{"compound": "reaction Ni(EtCp)2(g) + 5/3 (CH3)2NNH2(g) → Ni(s) + 7 C2H4(g) + 10/3 HCN(g)", "method": "ωB97M(2) with measured sublimation enthalpies", "remark": "the same calculation in ωB97M-V missed its lab check", "heat of reaction at 298 K (ΔH) [eV]": 5.87}